First-principles data

InP (indium phosphide) (F4̄3m, #216), perfect dislocation of pure screw character, Burgers vector 1/2⟨110⟩, line along ⟨110⟩, core structure: shuffle set, in the middle of a six-membered ring, dipole array with cores 20 Å apart | r2SCAN (remark: this method missed its lab check) | core energy relative to the lowest-energy core structure in r2SCAN: 0.010 eV/Å
InN (P63mc), threading mixed (a+c) dislocation, Burgers vector 1/3⟨11-23⟩, line along [0001], glide plane (1-100), core structure: 5/7 ring, dipole array with cores 21 Å apart | r2SCAN (remark: this method missed its lab check; the cell has little or no gap, so it may not be converged; the lowest core is split in two, so its energy depends on the cell; the structures' cores lie at unlike spacings) | core energy relative to the lowest-energy core structure in r2SCAN: 0.199 eV/Å
SiC (silicon carbide) (F4̄3m, #216), perfect dislocation of pure screw character, Burgers vector 1/2⟨110⟩, line along ⟨110⟩, core structure: glide set, reconstructed with a double period, dipole array with cores 15 Å apart | r2SCAN (remark: this method missed its lab check; the lowest core is split in two, so its energy depends on the cell) | core energy relative to the lowest-energy core structure in r2SCAN: 0.054 eV/Å
Ge (germanium) (Fd3̄m, #227), 90° Shockley partials, Burgers vector 1/6⟨112⟩, line along ⟨110⟩, glide plane (111), core structure: glide set, with the single-period reconstruction, dipole array with cores 20 Å apart | dielectric-dependent r2SCAN hybrid on r2SCAN geometries (remark: the same calculation in r2SCAN missed its lab check) | core energy relative to the lowest-energy core structure in r2SCAN: 0.048 eV/Å
AlSb (F-43m), perfect screw dislocation, Burgers vector 1/2⟨110⟩, line along ⟨110⟩, core structure: shuffle set, in the middle of a six-membered ring, dipole array with cores 21 Å apart | r2SCAN (remark: this method missed its lab check; the lowest core is split in two, so its energy depends on the cell) | core energy relative to the lowest-energy core structure in r2SCAN: 0.062 eV/Å
CdTe (F-43m), 30° Shockley partial, Burgers vector 1/6⟨112⟩, line along ⟨110⟩, glide plane (111), core structure: shuffle set, without the glide set's core column, dipole array with cores 21 Å apart | dielectric-dependent r2SCAN hybrid on r2SCAN geometries (remark: the same calculation in r2SCAN missed its lab check; the cell has little or no gap, so it may not be converged) | core energy relative to the lowest-energy core structure in r2SCAN, average of the Cd and Te cores: 0.262 eV/Å
AlAs (F-43m), 90° Shockley partial, Burgers vector 1/6⟨112⟩, line along ⟨110⟩, glide plane (111), core structure: glide set, with the single-period reconstruction, dipole array with cores 20 Å apart | r2SCAN (remark: this method missed its lab check; the cell has little or no gap, so it may not be converged) | core energy relative to the lowest-energy core structure in r2SCAN, average of the Al and As cores: 0.035 eV/Å
GaN (gallium nitride) (P6₃mc, #186), pure screw threading dislocation with b = [0001], Burgers vector [0001], line along [0001], core structure: double 6 ring, with bonds between like atoms, dipole array with cores 19 Å apart | r2SCAN (remark: this method missed its lab check) | core energy relative to the lowest-energy core structure in r2SCAN: 0.021 eV/Å